First-principles data

Sn<sub>4</sub>In<sub>3</sub>Fe<sub>3</sub>(111) slab (No. 229)
functional: r2SCAN meta-GGA
γ<sub>surf</sub>: 0.73 J m⁻²

AlKRb<sub>2</sub>O<sub>3</sub>(11-1) slab (No. 12)
functional: r2SCAN meta-GGA
γ<sub>surf</sub>: 0.33 J m⁻²

Ta<sub>3</sub>NaN<sub>5</sub>(023) slab (No. 63)
functional: r2SCAN meta-GGA
γ<sub>surf</sub>: 1.21 J m⁻²

half-Heusler LiCdP (F-43m), (211) surface
functional: r2SCAN meta-GGA
γ<sub>surf</sub>: 0.81 J m⁻²

IrZr<sub>4</sub>(100) slab (No. 87)
functional: r2SCAN meta-GGA
γ<sub>surf</sub>: 1.68 J m⁻²

strontium hydroxide chloride(11-20) slab (No. 186)
functional: r2SCAN meta-GGA
γ<sub>surf</sub>: 0.51 J m⁻²

AlNi<sub>2</sub>Th(001) slab (No. 51), non-spin-polarized
functional: r2SCAN meta-GGA
γ<sub>surf</sub>: 1.11 J m⁻²

VAg<sub>6</sub>F<sub>12</sub>(0001) slab (No. 148)
functional: r2SCAN meta-GGA
γ<sub>surf</sub>: 0.20 J m⁻²

Ni<sub>4</sub>CaAs<sub>3</sub>(100) slab (No. 62), non-spin-polarized
functional: r2SCAN meta-GGA
γ<sub>surf</sub>: 0.68 J m⁻²

erbium nickelate(010) slab (No. 62)
functional: r2SCAN meta-GGA
γ<sub>surf</sub>: 1.61 J m⁻²

anticotunnite disodium sulfide(100) slab
functional: r2SCAN+rVV10
γ<sub>surf</sub>: 0.48 J m⁻²

germanium ditelluride(100) slab (No. 122)
functional: r2SCAN+rVV10
γ<sub>surf</sub>: 0.39 J m⁻²

LiZnPO4·H2O (Pna21), (010) surface
functional: r2SCAN+rVV10
γ<sub>surf</sub>: 0.61 J m⁻²

Al<sub>5</sub>Ni<sub>3</sub>Hf<sub>2</sub>(041) slab (No. 36), non-spin-polarized
functional: r2SCAN meta-GGA
γ<sub>surf</sub>: 2.01 J m⁻²

InVO4 (Cmcm), (010) surface
functional: r2SCAN meta-GGA
γ<sub>surf</sub>: 0.87 J m⁻²

SnNiTm(100) slab (No. 62), non-spin-polarized
functional: r2SCAN meta-GGA
γ<sub>surf</sub>: 1.43 J m⁻²

pentlandite nonacobalt octasulfide(110) slab
functional: r2SCAN meta-GGA
γ<sub>surf</sub>: 1.07 J m⁻²

Mn<sub>8</sub>Ge(301) slab (No. 139)
functional: r2SCAN meta-GGA
γ<sub>surf</sub>: 1.52 J m⁻²

CoTa<sub>2</sub>B<sub>2</sub>(031) slab (No. 71)
functional: r2SCAN meta-GGA
γ<sub>surf</sub>: 3.49 J m⁻²

BiSr<sub>3</sub>N(210) slab (No. 221)
functional: r2SCAN meta-GGA
γ<sub>surf</sub>: 0.83 J m⁻²

lithium magnesium nitride(011) slab (No. 62)
functional: r2SCAN meta-GGA
γ<sub>surf</sub>: 0.95 J m⁻²

bis(pentafluorophenyl)tellurium(100) slab (No. 4)
functional: r2SCAN+D4
γ<sub>surf</sub>: 0.13 J m⁻²

Tl<sub>8</sub>S<sub>3</sub>I<sub>2</sub>(10-1) slab (No. 12)
functional: r2SCAN+rVV10
remark: perhaps lowered by a distortion
γ<sub>surf</sub>: 0.24 J m⁻²

Al<sub>2</sub>MgGeN<sub>4</sub>(110) slab (No. 31)
functional: r2SCAN meta-GGA
γ<sub>surf</sub>: 2.06 J m⁻²

Ga<sub>2</sub>TaHf<sub>3</sub>(001) slab (No. 42)
functional: r2SCAN meta-GGA
γ<sub>surf</sub>: 2.47 J m⁻²

IrSbTe(210) slab (No. 198)
functional: r2SCAN meta-GGA
γ<sub>surf</sub>: 1.32 J m⁻²

ZrCa<sub>4</sub>N<sub>4</sub>(111) slab (No. 2)
functional: r2SCAN+rVV10
γ<sub>surf</sub>: 1.36 J m⁻²

ilmenite-type cadmium metagermanate(2-1-13) slab
functional: r2SCAN meta-GGA
γ<sub>surf</sub>: 0.97 J m⁻²

Co<sub>7</sub>Ti(110) slab (No. 225)
functional: r2SCAN meta-GGA
γ<sub>surf</sub>: 2.66 J m⁻²

TaHfC<sub>2</sub>(10-14) slab (No. 166)
functional: r2SCAN meta-GGA
γ<sub>surf</sub>: 1.75 J m⁻²

BaLi<sub>2</sub>SiS<sub>4</sub>(101) slab (No. 121)
functional: r2SCAN meta-GGA
γ<sub>surf</sub>: 0.59 J m⁻²

ordered CdSe<sub>0.75</sub>S<sub>0.25</sub>(230) slab (No. 31)
functional: r2SCAN+rVV10
γ<sub>surf</sub>: 0.46 J m⁻²